r²SCAN predicts that the scandium titanium oxide Sc2Ti2O7 (C2/m) (+0.75% biaxial strain in the (010) plane) has a mean electron mass of 3.23 m_e.

PBE+D3(BJ) predicts that ordered Ga1.5Al0.5O3 (Cm) has a mean electron mass of 0.28 m_e.